Calculated properties

HfTi4Se10 (P-3m1) | PBE+D3(BJ) | mean atomic volume 21.2 Å^3/atom